gas-phase protolysis MoOCl4 + (CH3)2NNH2 → MoO(CH3N(CH3)NH)Cl3 + HCl by transition-state theory with Eckart tunneling on ωB97M-V//ωB97X-D3(BJ) (remark: this method missed its lab check on rates; overstated, as the saddle lies below the reactants) -> log10 of the reaction probability per collision (100 °C, high-pressure limit) -0.1, log10 of the reaction probability per collision (200 °C, high-pressure limit) -0.8, log10 of the reaction probability per collision (300 °C, high-pressure limit) -1.7, log10 of the reaction probability per collision (400 °C, high-pressure limit) -2.4
the gas-phase abstraction CrO2Cl2 + H → CrO2Cl + HCl by transition-state theory with Eckart tunneling on ωB97M-V//ωB97X-D3(BJ) (remark: not checked against measurements) -> log10 of the reaction probability per collision (100 °C, high-pressure limit) -4.3, log10 of the reaction probability per collision (200 °C, high-pressure limit) -3.8, log10 of the reaction probability per collision (300 °C, high-pressure limit) -3.4, log10 of the reaction probability per collision (400 °C, high-pressure limit) -3.2
bare W(110), reaction [C2H3O2]* + HfCp2Cl2 → Cl* + [C2H3O2]Hf(C5H5)2Cl* (HfCp2Cl2 = dichlorobis(cyclopentadienyl)hafnium) at a full inhibitor layer of acetic acid (bound by AcOH → C2H3O2* + ½ H2; 7.4 per nm²), less one molecule per cell,, 1.48 nm² cell, gas at 10 Pa by transition-state theory on rev-vdW-DF2//r2SCAN+rVV10 (remark: not checked against measurements; a structure isn't fully relaxed; an upper limit; from a constrained structure, not a true saddle; the true top may be higher; with estimated vibrations) -> log10 of the reaction probability per collision (250 °C) -23.2
native oxide of tungsten, modeled as amorphous WO₃ with 4.1 OH per nm², reaction O-H* + Hf(NO3)4 → O-Hf(NO3)3* + HNO3, 1.46 nm² periodic slab, gas held at 10 Pa by transition-state theory on ωB97M-V//r2SCAN+rVV10 (remark: r2SCAN+rVV10 missed its lab check on sticking probabilities; a higher saddle may lie on the way; an upper limit; no saddle was found; one patch of a glass that a learned potential made; the path is probably at a poor site) -> log10 of the reaction probability per collision (250 °C) 0.0